Task: estimate the LAK ΔSCF on r²SCAN geometries result for an O atom (neighbours Ga at 1.94 Å (which has 3 O), Zn at 1.94 Å (5 O), In at 2.18 Å (6 O), In at 2.20 Å (6 O); 3.75 Å from the defect) at an O vacancy holding one H (charge -1; as H on metal; the missing O was bonded to 1 In, 2 Ga and 1 Zn; nearest metals Ga at 2.0 Å, Zn at 2.0 Å, Ga at 2.2 Å, In at 2.4 Å and Zn at 3.3 Å) in InGaZnO4 (amorphous) (remark: not checked against measurements; a learned potential made the glass; it may ionize in a larger cell; metals trap two of the electrons, and in HSE06 such forms are almost never as stable as charge +1; without the cell's charged background, about 0.2 eV higher per unit of positive charge).
Answer: core-level O 1s binding-energy shift (relative to its element's mean in the defect-free film) -0.41 eV

Q: What does r²SCAN ΔSCF give for interstitial H in wurtzite ZnO (P63mc) (charge +1, atom: O with 1 H at 0.97 Å and 3 Zn at 2.05 Å, 1.0 Å from the defect) (remark: such values missed their lab check; r2SCAN's shift here is over 25% off that measured for like bonds)?
A: The core-level O 1s binding-energy shift (relative to the perfect crystal) is 2.38 eV, the initial-state part of the O 1s shift (relative to the perfect crystal) is 1.69 eV and the final-state (screening) part of the O 1s shift (relative to the perfect crystal) is 0.69 eV.

Q: What does r²SCAN ΔSCF give for substitutional carbon on the oxygen site in rutile SnO2 (#136) (charge +4, atom: O with 1 C at 1.43 Å and 2 Sn at 2.10 to 2.29 Å, 1.4 Å from the defect) (remark: such values missed their lab check; metastable, as the same atoms form a lower defect; a lower, rearranged state exists)?
A: The core-level O 1s binding-energy shift (relative to the perfect crystal) is 3.23 eV, the initial-state part of the O 1s shift (relative to the perfect crystal) is 3.30 eV and the final-state (screening) part of the O 1s shift (relative to the perfect crystal) is -0.07 eV.

Task: estimate the LAK ΔSCF on r²SCAN geometries result for an O atom (neighbours In at 2.10 Å (which has 5 O), In at 2.10 Å (5 O), In at 2.10 Å (5 O); 3.16 Å from the defect) at an O vacancy (charge +2; the missing O was bonded to 3 In; nearest metals In at 2.1 Å, In at 2.1 Å, In at 2.3 Å, In at 3.5 Å and In at 3.6 Å) in amorphous In2O3 (remark: not checked against measurements; a learned potential made the glass; includes a lasting rearrangement of the glass; without the cell's charged background, about 0.2 eV higher per unit of positive charge).
Answer: core-level O 1s binding-energy shift (relative to its element's mean in the defect-free film) 0.38 eV

Task: estimate the HSE06 ΔSCF on r²SCAN+rVV10 geometries result for an O atom (in O4Ru; bonded to Ru, and to C of the surface) of reacted RuO4 (turned into CH3O4Ru (with CH3 from the slab, on Si)) on α-cristobalite SiO2(101) with 2.4 OSiMe3 and 2.4 OH per nm² (coverage 0.61 per nm²) (remark: not checked against measurements; one of several forms of this termination; other products may be lower; less sure, as electrons probably drifted into a level that the hole pulls down).
Answer: core-level O 1s binding-energy shift (relative to O bonded to Ru in gaseous RuO4) -1.95 eV

Q: What does PBEsol ΔSCF on r²SCAN geometries give for the gallium–aluminum complex (Ga_i–Al_Ga) in monoclinic Ga2O3 (charge +1, on the Ga site with 4 O at 1.84 to 1.87 Å, atom: O with 1 Al at 1.72 Å and 2 Ga at 1.85 to 1.92 Å, 1.7 Å from the defect) (remark: such values missed their lab check)?
A: The core-level O 1s binding-energy shift (relative to the same site in the perfect crystal) is 0.39 eV and the core-level O 1s binding-energy shift (relative to the mean over O's sites in the perfect crystal) is 0.50 eV.

Task: estimate the r²SCAN ΔSCF on HSE06 geometries result for an O atom (bonded to 3 Hf at 2.04 to 2.09 Å; 2.2 Å from the defect's centre; 5.2 Å into the amorphous HfO2 from the interface) at an O vacancy (charge +1; spin moment 1 μB; 5.5 Å into the amorphous HfO2 from the interface) in a stack of amorphous HfO2 on amorphous SiO2 (remark: atoms' shifts narrowly missed their lab check; one small model of the interface; the mean of any spin-split line).
Answer: core-level O 1s binding-energy shift (relative to the same atom without the defect) 0.35 eV

Q: What does HSE06 ΔSCF on r²SCAN geometries give for an interstitial copper atom in monoclinic HfO2 (charge +1, atom: O with 1 Cu at 1.91 Å and 3 Hf at 2.11 to 2.20 Å, 1.9 Å from the defect) (remark: such values missed their lab check)?
A: The core-level O 1s binding-energy shift (relative to the same site in the perfect crystal) is 0.80 eV and the core-level O 1s binding-energy shift (relative to the mean over O's sites in the perfect crystal) is 0.54 eV.

Task: estimate the PBEsol ΔSCF on r²SCAN+rVV10 geometries result for an O atom (in C3H2CoNO4; bonded to C; one of 3 alike) of reacted Co(CO)3(NO) (turned into C3HCoNO4 (with H from the slab, on H and Ru)) on H_fcc/Ru(0001) at θ_H = 1 (adsorbate coverage of 0.99 per nm²) (remark: not checked against measurements; other products may be lower; a charge-transfer final state, so the main line may lie higher).
Answer: core-level O 1s binding-energy shift (relative to O bonded to C in gaseous Co(CO)3(NO), after adding the adsorbate-free surface's work function) -1.94 eV

Task: estimate the r²SCAN ΔSCF on HSE06 geometries result for an O atom (bonded to 2 Si at 1.59 to 1.61 Å with an angle of 156°; 1.6 Å into the amorphous SiO2 from the interface) in a stack of amorphous SiO2 on (010) β-Ga2O3 (remark: atoms' shifts narrowly missed their lab check; one small model of the interface; includes this model's interface dipole).
Answer: core-level O 1s binding-energy shift (relative to the mean line inside the β-Ga2O3) 1.28 eV

Task: estimate the PBEsol ΔSCF on r²SCAN+rVV10 geometries result for an O atom (in CH3O2S; bonded to S, and to W of the surface; one of 2 alike) of reacted MeSO3H (split into CH3O2S (on W) and OH (on W)) on clean (110) surface of tungsten (adsorbate coverage of 0.88 per nm²) (remark: not checked against measurements; other products may be lower).
Answer: core-level O 1s binding-energy shift (relative to O bonded to S in gaseous MeSO3H, after adding the adsorbate-free surface's work function) -2.14 eV

Task: estimate the r²SCAN ΔSCF result for an O atom (of a hydroxyl; neighbours In at 2.15 Å (which has 6 O), In at 2.16 Å (5 O), In at 2.64 Å (6 O); H at 0.970 Å; 0.97 Å from the defect) at interstitial H (charge +1; as a hydroxyl; nearest metals In at 2.5 Å, In at 2.6 Å, In at 2.9 Å, In at 3.2 Å and Zn at 3.2 Å) in a-InZnO (In:Zn = 1:1) (remark: a learned potential made the glass; includes a lasting rearrangement of the glass; without the cell's charged background, about 0.2 eV higher per unit of positive charge).
Answer: core-level O 1s binding-energy shift (relative to its element's mean in the defect-free film) 2.15 eV